Computed values

According to hybrid DFT (HSE06), Mg on Hf's site next to Si on Hf's site in HfO2 (Pca21) (charge -3, spin 1/2, about C1 symmetry, nucleus: O with 3 Hf at 2.04 to 2.14 Å, 2.82 Å from the atom with the most spin) (remark: the electron may be partly the host's own) has a p-orbital spin population in the atom's PAW sphere of 0.013 electrons.